With GGA-PBEsol, we obtain for a neutral Se vacancy in Cd2SeS (P-4m2) (32-atom cell, from the pure elements) an E_f of 2.69 eV.
Calculations on a neutral Cd vacancy in MgCdTe2 (P3m1) (36-atom cell, from the pure elements) with LAK (remark: doubtful: it includes the strain energy of another functional's geometry) yield an E_f of 2.98 eV.
Calculations on a neutral O vacancy (site 4 of 4) in Mg4GeSiO8 (P3m1, no. 156) (28-site supercell, all Δμ = 0 relative to the elemental phases) with revPBE+D3 (remark: doubtful: it includes the strain energy of another functional's geometry) yield an E_f of 4.23 eV.
With PET-OMat-S (machine-learned potential), we obtain for a neutral Te-on-Se antisite defect in MoSeTe (P-3m1, no. 164) (24-atom supercell, +1.2% in-plane biaxial strain, (0001)-oriented in the ordered crystal's frame, pure-element reservoirs) (remark: doubtful: it includes the strain energy of another functional's geometry) an E_f of 0.55 eV.
With GGA-PBE, we obtain for a neutral In-on-Al antisite defect in CdInAlO4 (R3m, no. 160) (28-site supercell, all Δμ = 0 relative to the elemental phases) (remark: doubtful: it includes the strain energy of another functional's geometry) an E_f of 4.16 eV.
With DFT-LDA, we obtain for a neutral S interstitial in MoSeS (P-3m1) (36-atom cell, from the pure elements) (remark: doubtful: it includes the strain energy of another functional's geometry) an E_f of 0.64 eV.
With r²SCAN, we obtain for a neutral C vacancy (site 2 of 3) in Hf3W3C5 (Cm) (33-atom cell, from the pure elements) an E_f of 1.21 eV.
With MACE-MPA-0+D3(BJ) (machine-learned potential), we obtain for a neutral H interstitial in CsAgO (I4/mmm) (36-atom cell, from the pure elements) an E_f of -0.14 eV.
With GGA-PBEsol, we obtain for a neutral H interstitial in AuIn2 (Fm-3m) (24-atom cell, In-rich) an E_f of 0.89 eV.
Calculations on a neutral Al vacancy (next to 3 P and 1 Sb) in ordered AlP0.5Sb0.5 (R3m, no. 160) (28-site supercell, all Δμ = 0 relative to the elemental phases) with GGA-PBEsol yield an E_f of 2.97 eV.
Calculations on a neutral S vacancy (4-fold site) in Li6SiWS8 (P-42m) (32-atom cell, from the pure elements) with r²SCAN+D3(BJ) yield an E_f of 2.31 eV.
With PBEsol+D4, we obtain for a neutral P vacancy (4-fold site) in copper diphosphide (P2_1/c, no. 14) (P-rich case, periodic cell with 24 atoms) an E_f of 2.53 eV.